DFT-r2SCAN run on VTaO4 (P2/c, No. 13) finished: arithmetic mean of the Voigt and Reuss shear moduli = 85.39 GPa, Hill-averaged Young's modulus = 226.9 GPa, maximum site-projected spin moment = 1.635 μ_B, Poisson's ratio νH in the Hill approximation = 0.329, longitudinal wave velocity of the polycrystalline aggregate = 6.674 km/s, polycrystalline shear wave velocity = 3.370 km/s
PET-OMat-S+D3(BJ) (machine-learned potential) run on Cd3Hg3S2Te4 (Pm, No. 6) finished: mean atomic volume = 31.7 Å^3/atom